| Formula | Case | Method | Remark | Solution energy (taking up bixbyite In2O3 and giving off monoclinic HfO2) [eV per In] | Magnitude of the change on doping in the vacuum-level step [eV] |
|---|---|---|---|---|---|
| a free-standing (101) film of 6 cation layers cut from tetragonal (P42/nmc) HfO2 | indexed on a 3.6 × 3.6 × 5.2 Å cell, bare, doped with 2 In for Hf and 1 O vacancy per 45 Å² cell, dopants in the middle layers | r²SCAN on r²SCAN+rVV10 geometries | not checked against measurements; the doped film is only metastable | 0.915 | 0.67 |